{"compound": "CaAuGa6(001) slab", "space_group": "P4/mmm", "system": "outermost layer Ca, subsurface Ga", "method": "r²SCAN", "work function [eV]": 2.6}
{"compound": "Ca2Zn15Ga2", "space_group": "R-3m", "system": "dilute Nb impurity", "method": "r²SCAN", "remark": "it replaces Ga; with a chemical potential of -0.25 eV for the replaced atom", "heat of solution from its element [eV]": 0.66}
{"compound": "Y2MgSi2", "space_group": "P4/mbm", "system": "(110) surface, ending in Y over Si", "method": "r²SCAN", "work function [eV]": 2.7}
{"compound": "bixbyite Sc2O3", "system": "substitutional N on the O site paired with a vacancy on the O sublattice", "method": "PBE0", "transition level above valence band (+4/+2) [eV]": 1.84, "transition level above valence band (+2/+1) [eV]": 2.03, "transition level above valence band (+1/0) [eV]": 4.25, "transition level above valence band (0/-1) [eV]": 4.94}